First-principles data

formula, space group, system, theory, remark, result
InBAl2As4, Pm, -1.6% uniaxial strain along [100], SevenNet-0 (machine-learned potential), -, E(ε) − E(0) 1.094 meV atom⁻¹; uniaxial stress σ (positive in tension) -0.965 GPa
ordered Mg0.25Cd0.5Zn0.25O, Pm, "+3% strain along [001], no Poisson relaxation", GGA-PBEsol, doubtful, E(ε) − E(0) 6.752 meV atom⁻¹